NbMo<sub>3</sub> [#123], Sn<sub>Nb</sub>, 1 in 8 by r2SCAN+SOC (remark: doubtful: it includes the strain energy of another functional's geometry) -> substitution energy 1.46 eV
CoNb<sub>3</sub>S<sub>6</sub> [#182], Sb<sub>Nb</sub> (site 1 of 2), 1 in 12 by DFT-HSE06 (remark: doubtful: it includes the strain energy of another functional's geometry) -> substitution energy 6.02 eV
α-As2Te3 [C2/m], Ga substituting for As (6-fold site), 1 in 12 by r2SCAN+rVV10 -> substitution energy -0.48 eV
MnAl6 [Cmcm], Ni substituting for Mn, 1 in 4 by DFT-PBEsol -> substitution energy -0.04 eV
CaYAgCu [#216], Pb<sub>Ag</sub>, 1 in 8 by DFT-r2SCAN (remark: doubtful) -> substitution energy -0.92 eV
L12 PtNi<sub>3</sub> [#221], Hf<sub>Ni</sub>, 1 in 24 by DFT-PBEsol (remark: doubtful) -> substitution energy -2.01 eV
β-B<sub>3</sub>Si, Cr<sub>B</sub> (site 2 of 4), 1 in 24 by DFT-PBEsol -> substitution energy 4.09 eV
Ag<sub>2</sub>Cu<sub>2</sub>TiS<sub>4</sub> [#121], Al<sub>Ti</sub>, 1 in 4 by DFT (LDA) (remark: doubtful: it includes the strain energy of another functional's geometry) -> substitution energy 2.67 eV
ThTl<sub>2</sub>Au<sub>2</sub>Te<sub>4</sub> [#12], Cd<sub>Tl</sub>, 1 in 8 by PET-MAD-S 1.6 (machine-learned potential) -> substitution energy 0.63 eV
Ta2NiAl3 [R-3m], Pb substituting for Al, 1 in 12 by DFT-r2SCAN -> substitution energy 2.82 eV
BaIr<sub>2</sub>BP [#107], C<sub>B</sub>, 1 in 5 by DFT-PBEsol -> substitution energy 1.84 eV
HfZr<sub>2</sub>TaSe<sub>8</sub> [#12], P<sub>Se</sub> (site 4 of 4), 1 in 16 by mBEEF (remark: doubtful: it includes the strain energy of another functional's geometry) -> substitution energy 1.91 eV